Computed values

GGA-PBEsol run on CuGdO2 (R-3m, #166), (11-20) facet, thickness t = 5.4 Å finished: average nearest-neighbour interatomic distance = 1.890 Å, vertical distance between the film's topmost and bottommost nuclei = 3.364 Å, shortest interatomic distance d_min = 1.782 Å
r2SCAN meta-GGA run on Ir2S3 (Pbcn, #60), substitutional Pt impurity at the Ir site, substituted fraction x = 1/16 finished: length of lattice vector a = 8.505 Å, unit-cell edge length b = 6.045 Å, c-axis lattice parameter = 6.181 Å, mean distance between the dopant and its 6 nearest neighbours = 2.421 Å, relative variation of the volume per atom = 0.568 %
SOGGA run on Ga5Cu6Sc3 (C2/m, #12), neutral antisite Ga on the Sc sublattice (17-fold site), 28-site supercell finished: mean density of states in a window of roughly ±0.4 eV centred on E_F = 0.466 states/eV per atom
r2SCAN meta-GGA run on SnGe5Se5Te (P3m1), In substituting for Sn, 1 in 4 finished: substitutional energy = -0.06 eV
DFT-LDA run on YMg5Ca2 (I4/mmm, #139), neutral H interstitial, 32-site supercell, all Δμ = 0 relative to the elemental phases (remark: doubtful: it includes the strain energy of another functional's geometry) finished: ΔE_f = -0.38 eV
DFT-LDA run on AlK2H5 (P4/mmm, #123), substitutional Sn impurity at the Al site, substituted fraction x = 1/4 (remark: doubtful) finished: total magnetic moment per cell = 0.000 μ_B, maximum site-projected spin moment = 0.000 μ_B
HSE06 hybrid DFT run on ZnRhSc2 (Fm-3m, #225), (110) facet, thickness t = 6.9 Å (remark: doubtful: it includes the strain energy of another functional's geometry) finished: specific surface energy = 1.40 J/m²
r2SCAN meta-GGA run on Ti3CoZn2 (P4/mmm), Ni substituting for Co, 1 in 4 (remark: doubtful: the cells may be in different spin or electronic states, so their differences needn't come from the stated change) finished: length of lattice vector a = 3.048 Å, c-axis lattice parameter = 9.578 Å, mean distance between the dopant and its 8 nearest neighbours = 2.606 Å, relative variation of the volume per atom = 2.635 %